Calculated properties

[HSE06 on r2SCAN+rVV10 geometries] a free-standing (011) film of 7 cation layers cut from non-polar orthorhombic (Pbcn) ZrO2, indexed on a 5.0 × 5.6 × 5.2 Å cell, bare (remark: not checked against measurements; the Pbcn crystal isn't quite a minimum; it may have no barrier to the lower form; only metastable; the k-mesh can miss a band edge): average bulk-based EA of the two surfaces = 0.87 eV
[r²SCAN] MoP in P-6m2, vacancy-assisted osmium migration, on P's site, paired with a vacancy of P: net atomic charge of Os from Bader analysis, lowest-energy state = -0.44 e, Os magnetic moment in the lowest-energy configuration = 0 μ_B, relaxation volume in the lowest-energy state = -2.6 Å^3, shortest Os-P distance in the lowest-energy state = 2.37 Å, shortest Os-Mo distance in the lowest-energy state = 2.50 Å
[transition-state theory with Eckart tunneling on PW6B95-D3(BJ)//ωB97X-D3(BJ)] gas-phase protolysis SiH(N(CH3)2)3 + HI → SiI(N(CH3)2)3 + H2 (remark: the same calculation in ωB97M-V missed its lab check on rates; a far lower saddle may exist): log10 rate constant (cm3 molecule-1 s-1, 100 °C, high-P limit) = -27.9, log10 rate constant (cm3 molecule-1 s-1, 200 °C, high-P limit) = -24.9, log10 rate constant (cm3 molecule-1 s-1, 300 °C, high-P limit) = -23.0, log10 rate constant (cm3 molecule-1 s-1, 400 °C, high-P limit) = -21.6
[r2SCAN+rVV10//rev-vdW-DF2] CH3OH* → CH3O* + H* on Ru(0001) with 3.1 nm⁻² of preadsorbed N,N'-dimethylacetamidinate, 1.59 nm² cell, Me-amd: N,N'-dimethylacetamidinate (remark: the same calculation in rev-vdW-DF2 missed its lab check on clean surfaces' barriers): activation energy from the adsorbed reactant = 0.55 eV, reverse barrier height, E_b,rev, from products at infinite separation on the surface = 1.23 eV, TS energy vs. gas-phase reactant = 0.20 eV
[HSE06 on r2SCAN geometries] indium zinc oxide (amorphous, 2 In per 1 Zn), O atom (bonded to 3 In and 1 Zn; 3.50 Å from the defect) at an O vacancy holding one H (charge +1; as H on metal; the missing O was bonded to 4 In; nearest metals In at 2.1 Å, In at 2.2 Å, In at 2.4 Å, In at 2.8 Å and Zn at 3.7 Å) (remark: such values missed their lab check; a learned potential made the glass; the structure isn't a minimum in HSE06; the sign means little, as η is near 1): ¹⁷O quadrupolar coupling constant C_Q = 1.86 MHz
[r2SCAN+rVV10//rev-vdW-DF2] reaction Sc(Me-amd)3* → Sc(Me-amd)2* + Me-amd* on Al/Sc-terminated Al3Sc(111) precovered with 6.9 CH3 per nm², 2.03 nm² cell, Me-amd: N,N'-dimethylacetamidinate (remark: the same calculation in rev-vdW-DF2 missed its lab check on clean surfaces' barriers; the layer rearranges into a higher form than its reference, and a lower one may exist; no saddle, and the path may rise further): proposed-path barrier height above the adsorbed initial state = 1.19 eV, maximum energy along the proposed reaction path, relative to the gas-phase reactant = 0.26 eV
[optB86b-vdW] a bilayer of GaSe-type Ga2SSe (Se-Ga-Ga-S from the bottom) on PtSe2 in AbC BccB stacking, sites lettered from the bottom, anions in capitals, strained to a common lattice (remark: not checked against measurements): VBM relative to the vacuum level above = -5.772 eV, vacuum-aligned CBM (top-side vacuum reference) = -4.581 eV
[r2SCAN+rVV10] α-cristobalite SiO2(101) with 4.9 single silanols per nm², band of the O-H stretch of weakly hydrogen-bonded OH bonded to Hf and Si (one mode per cell) at the reacting site after the step In-O-H* + HfCl4 → In-O-HfCl3* + HCl (earlier: InMe3 binds at O-H and loses Me as CH4, then H2O replaces the grafted group's Me with OH, releasing CH4 (twice)), 1.6 nm² cell (remark: such values missed their lab check in r2SCAN+rVV10; the product may have lower forms): vibrational frequency in the harmonic approximation = 3502 cm^-1, ω_harm (D in place of H) = 2549 cm^-1
[RPBE] Cl diffusion along the coincidence interface of Rh(111) with β-Si3N4(0001), matched at 25:3 surface cells, rotated by 30°, Si3N4 strained by 2% and 2% (remark: the same calculation in r2SCAN missed its lab check; an idealized interface): activation energy for diffusion along [-101] (including any defect formation energy) = 2.98 eV, activation energy for diffusion along [1-21] (including any defect formation energy) = 2.98 eV, activation energy in the easiest direction minus the bulk value = 0.38 eV, difference between grain-boundary and bulk activation energies plus segregation energy (lowest-barrier direction) = -1.91 eV
[B3LYP-D4/C-PCM with no outer waters] [Ni(HO2)(H2O2)(O2)(H2O)3] dissolved in water, octahedral, quartet, ligand bound by 2 O and 1 OH, protonated at O ×2 and coordinated O; ligand, in any protonation state: peroxide (remark: a ligand is largely a radical, so the oxidation state is only formal): largest harmonic vibrational wave number ν̃ = 3828 cm^-1
[rev-vdW-DF2//r2SCAN+rVV10] clean (111) surface of Rh, reaction BH3 → BH2* + H* (dissociative adsorption), 0.99 nm² cell (remark: r2SCAN+rVV10 missed its lab check on barriers; a higher saddle may lie on the way; a lower path may exist; its electronic state is in doubt; other bonds change too; r2SCAN+rVV10's magnetism here may be an artefact; the saddle covers only a later part of the step; the saddle covers only part of the step): ΔE‡_rev = 0.20 eV
[RPBE on rescaled r2SCAN geometries] Re in P63/mmc, freestanding (0001) thin film (t = 0.22 nm), 1 atomic layer, 300 K, current along [1-100] (remark: not checked against measurements; the relaxation wasn't fully converged): ballistic conductance per unit width = 9.30 G₀/nm, ballistic conductance per unit area = 3.20 ×10¹⁵ S/m², ballistic conductance per unit area relative to bulk = 2.91, σ/σ_bulk (same constant τ) = 4.45, percentage of ballistic conductance carried by majority-spin electrons = 46 %